Computed values

| compound | symmetry | method | volume [Å³ per atom] |
|---|---|---|---|
| RbKPb2S3 | Cc | r²SCAN+rVV10 | 31 |